Computed values

amorphous In-Ga-Zn oxide (In:Ga:Zn = 5:1:3), O atom (bonded to 2 In and 2 Zn; 2.99 Å from the defect) at an O vacancy (charge +2; the missing O was bonded to 3 In and 1 Zn; nearest metals Zn at 2.2 Å, In at 2.4 Å, In at 2.5 Å, In at 2.6 Å and In at 3.0 Å) by r2SCAN meta-GGA (remark: not checked against measurements; a learned potential made the glass; without the cell's charged background, about 0.2 eV higher per unit of positive charge; with the core hole its sign may differ) => initial-state O 1s binding-energy shift (relative to its element's mean in the defect-free film) 0.33 eV, initial-state O 1s binding-energy shift (relative to the same atom without the defect) 0.11 eV
amorphous Ga2O3, O vacancy holding two H (charge +2) by r2SCAN meta-GGA (remark: not checked against measurements; a learned potential made the glass; without the cell's charged background, about 0.2 eV higher per unit of positive charge; with the core hole its sign may differ) => initial-state O 1s binding-energy shift (averaged over the O other than a hydroxyl's within 4 Å of the defect, relative to the same atoms without it, mean over 8 sites) 0.22 eV, initial-state O 1s binding-energy shift (averaged over the O other than a hydroxyl's within 4 Å of the defect, relative to the same atoms without it, lowest of 8 sites) 0.14 eV, initial-state O 1s binding-energy shift (averaged over the O other than a hydroxyl's within 4 Å of the defect, relative to the same atoms without it, highest of 8 sites) 0.28 eV
amorphous In-Ga oxide (In:Ga = 2:1), O atom (bonded to 4 In; 2.81 Å from the defect) at an O vacancy (charge +2; the missing O was bonded to 4 In; nearest metals In at 1.8 Å, In at 2.3 Å, In at 2.5 Å, In at 2.8 Å and Ga at 3.5 Å) by r2SCAN meta-GGA (remark: not checked against measurements; a learned potential made the glass; includes a lasting rearrangement of the glass; without the cell's charged background, about 0.2 eV higher per unit of positive charge; with the core hole its sign may differ) => initial-state O 1s binding-energy shift (relative to its element's mean in the defect-free film) 0.49 eV, initial-state O 1s binding-energy shift (relative to the same atom without the defect) 0.40 eV
amorphous indium-gallium oxide (1:1 In:Ga), O atom (neighbours Ga at 1.87 Å (which has 5 O), Ga at 2.11 Å (3 O), In at 2.23 Å (6 O), In at 2.30 Å (5 O); 2.84 Å from the defect) at an O vacancy holding one H (charge -1; as H on metal; the missing O was bonded to 3 In and 1 Ga; nearest metals Ga at 1.9 Å, In at 2.4 Å, In at 2.6 Å, In at 2.7 Å and In at 3.1 Å) by r2SCAN meta-GGA (remark: not checked against measurements; a learned potential made the glass; it may ionize in a larger cell; metals trap two of the electrons, and in HSE06 such forms are almost never as stable as charge +1; includes a lasting rearrangement of the glass; without the cell's charged background, about 0.2 eV higher per unit of positive charge; with the core hole its sign may differ) => initial-state O 1s binding-energy shift (relative to its element's mean in the defect-free film) 0.53 eV, initial-state O 1s binding-energy shift (relative to the same atom without the defect) 0.86 eV
amorphous indium-zinc oxide (1:5 In:Zn), O atom (bonded to 1 In and 3 Zn; to 1 In and 4 Zn without the defect; 3.05 Å from the defect) at interstitial H (charge -1; as H on metal; nearest metals Zn at 1.6 Å, Zn at 1.8 Å, Zn at 2.2 Å, Zn at 3.3 Å and Zn at 3.3 Å) by r2SCAN meta-GGA (remark: not checked against measurements; a learned potential made the glass; usually not the lowest form at this charge; includes a lasting rearrangement of the glass; without the cell's charged background, about 0.2 eV higher per unit of positive charge; with the core hole its sign may differ) => initial-state O 1s binding-energy shift (relative to its element's mean in the defect-free film) -0.51 eV, initial-state O 1s binding-energy shift (relative to the same atom without the defect) 0.17 eV
amorphous 1:3:2 indium-gallium-zinc oxide, O atom (neighbours Ga at 1.85 Å (which has 4 O), Ga at 1.90 Å (4 O), Zn at 2.19 Å (5 O), Ga at 2.26 Å (5 O); 3.11 Å from the defect) at an O vacancy with one H 3.9 Å away (charge -1; as H on metal; the missing O was bonded to 1 Ga and 3 Zn; the metals nearest to the vacant site are Ga at 1.6 Å, Zn at 1.6 Å, Ga at 2.0 Å, Ga at 3.2 Å and Ga at 3.3 Å) by r2SCAN meta-GGA (remark: not checked against measurements; a learned potential made the glass; it may ionize in a larger cell; metals trap two of the electrons, and in HSE06 such forms are almost never as stable as charge +1; without the cell's charged background, about 0.2 eV higher per unit of positive charge; with the core hole its sign may differ) => initial-state O 1s binding-energy shift (relative to its element's mean in the defect-free film) 0.02 eV, initial-state O 1s binding-energy shift (relative to the same atom without the defect) -0.52 eV
amorphous In-Ga-Zn oxide (In:Ga:Zn = 2:3:1), O atom (bonded to 1 In, 1 Ga and 1 Zn; 3.02 Å from the defect) at an O vacancy (charge +2; the missing O was bonded to 2 In, 1 Ga and 1 Zn; nearest metals In at 2.3 Å, Zn at 2.3 Å, In at 2.9 Å, Ga at 2.9 Å and Ga at 3.4 Å) by r2SCAN meta-GGA (remark: not checked against measurements; a learned potential made the glass; without the cell's charged background, about 0.2 eV higher per unit of positive charge; with the core hole its sign may differ) => initial-state O 1s binding-energy shift (relative to its element's mean in the defect-free film) -0.92 eV, initial-state O 1s binding-energy shift (relative to the same atom without the defect) 0.08 eV
amorphous 2:1:1 indium-gallium-zinc oxide, O atom (bonded to 1 In and 2 Ga; 2.66 Å from the defect) at an O vacancy holding two H (charge 0; as two H on metals; the missing O was bonded to 3 In; nearest metals In at 1.9 Å, In at 2.1 Å, In at 2.3 Å, In at 3.1 Å and Ga at 3.4 Å) by r2SCAN meta-GGA (remark: not checked against measurements; a learned potential made the glass; with the core hole its sign may differ) => initial-state O 1s binding-energy shift (relative to its element's mean in the defect-free film) 0.02 eV, initial-state O 1s binding-energy shift (relative to the same atom without the defect) 0.02 eV
amorphous 3:1:1 indium-gallium-zinc oxide, O atom (bonded to 4 In; 3.83 Å from the defect) at an O vacancy holding one H (charge +1; as H on metal; the missing O was bonded to 3 In and 1 Zn; nearest metals In at 2.1 Å, In at 2.2 Å, Zn at 2.2 Å, In at 2.4 Å and Ga at 2.9 Å) by r2SCAN meta-GGA (remark: not checked against measurements; a learned potential made the glass; without the cell's charged background, about 0.2 eV higher per unit of positive charge; with the core hole its sign may differ) => initial-state O 1s binding-energy shift (relative to its element's mean in the defect-free film) 0.39 eV, initial-state O 1s binding-energy shift (relative to the same atom without the defect) 0.10 eV
amorphous 1:1:2 indium-gallium-zinc oxide, O atom (bonded to 1 In, 1 Ga and 2 Zn; 2.74 Å from the defect) at an O vacancy with one H 3.7 Å away (charge -1; as H on metal; the missing O was bonded to 2 Ga and 1 Zn; the metals nearest to the vacant site are Zn at 1.4 Å, In at 1.9 Å, Zn at 2.3 Å, Ga at 3.0 Å and Zn at 3.3 Å) by r2SCAN meta-GGA (remark: not checked against measurements; a learned potential made the glass; metals trap two of the electrons, and in HSE06 such forms are almost never as stable as charge +1; without the cell's charged background, about 0.2 eV higher per unit of positive charge; with the core hole its sign may differ) => initial-state O 1s binding-energy shift (relative to its element's mean in the defect-free film) 0.29 eV, initial-state O 1s binding-energy shift (relative to the same atom without the defect) 0.07 eV
amorphous In-Ga-Zn oxide (In:Ga:Zn = 2:1:3), O atom (bonded to 4 Zn; 2.46 Å from the defect) at an O vacancy holding one H (charge -1; as H on metal; the missing O was bonded to 2 In and 2 Zn; nearest metals In at 1.4 Å, In at 2.3 Å, Zn at 2.4 Å, Zn at 3.1 Å and Zn at 3.1 Å) by r2SCAN meta-GGA (remark: not checked against measurements; a learned potential made the glass; it may ionize in a larger cell; metals trap two of the electrons, and in HSE06 such forms are almost never as stable as charge +1; without the cell's charged background, about 0.2 eV higher per unit of positive charge; with the core hole its sign may differ) => initial-state O 1s binding-energy shift (relative to its element's mean in the defect-free film) 0.23 eV, initial-state O 1s binding-energy shift (relative to the same atom without the defect) -0.23 eV
amorphous In-Ga-Zn oxide (In:Ga:Zn = 3:2:1), O atom (bonded to 1 In and 2 Ga; 2.74 Å from the defect) at an O vacancy holding two H (charge 0; as two H on metals; the missing O was bonded to 1 In, 1 Ga and 1 Zn; nearest metals Ga at 1.8 Å, Zn at 1.9 Å, In at 2.2 Å, Ga at 3.2 Å and Ga at 3.5 Å) by r2SCAN meta-GGA (remark: not checked against measurements; a learned potential made the glass; with the core hole its sign may differ) => initial-state O 1s binding-energy shift (relative to its element's mean in the defect-free film) 0.34 eV, initial-state O 1s binding-energy shift (relative to the same atom without the defect) -0.07 eV